## HgZn4SeTe4 (Cm), at 4.5 GPa
r2SCAN meta-GGA results
direction-averaged hole mass mh (harmonic mean): 0.387 m_0

## LiO₂Br (P4₂/ncm)
r2SCAN+D3(BJ) results
remark: doubtful
direction-averaged hole mass mh (harmonic mean): 2.173 m_0

## ZnCdSn₄O₆ (Pm), at 2.5 GPa
GGA-PBEsol results
remark: doubtful: the gap is so narrow that the bands may be inverted
direction-averaged hole mass mh (harmonic mean): 2.068 m_0

## CsLiTeBr₄Cl₂ (C2)
r2SCAN meta-GGA results
remark: doubtful
direction-averaged hole mass mh (harmonic mean): 5.381 m_0

## LiBiO₃ (R3c), on the lattice of LiNbO3
DFT-LDA results
direction-averaged hole mass mh (harmonic mean): 1.683 m_0

## CTe2 (P42/mnm)
r2SCAN+rVV10 results
direction-averaged hole mass mh (harmonic mean): 0.483 m_0

## Pb₂SnO₄ (I4/mmm), at 3 GPa
GGA-PBEsol results
direction-averaged hole mass mh (harmonic mean): 0.642 m_0
median energy of optical transitions: 5.376 eV

## tetragonal zircon BiVO4 (I41/amd), +0.8% biaxial strain in the (100) plane
GGA-PBEsol results
direction-averaged hole mass mh (harmonic mean): 0.788 m_0
ΔE vs. the undeformed cell: 1.383 meV per atom
⟨σ∥⟩ (tension positive): 2.189 GPa